Calculated properties

With PBEsol on HSE06 geometries, we obtain for a Hf substitutional on Al in w-AlN (charge 0, spin 1/2, about Cs symmetry, nucleus: Al with 4 N at 1.87 to 1.90 Å, 5.27 Å from the atom with the most spin) a ²⁷Al nuclear quadrupole coupling constant (NQCC) of 2.03 MHz and a ∫(ρ↑ − ρ↓) dV over the atom's Voronoi cell of 0.008 electrons. With PBEsol on HSE06 geometries, we obtain for a C–vacancy defect pair (C_Al–Va_Al) in sapphire (Al2O3) (charge +2, spin 2, about C1 symmetry, nucleus: Al with 6 O at 1.83 to 2.01 Å, 1.86 Å from the atom with the most spin) (remark: the ground state is unsure) a ²⁷Al nuclear quadrupole coupling constant (NQCC) of -2.75 MHz and a ∫(ρ↑ − ρ↓) dV over the atom's Voronoi cell of -0.004 electrons.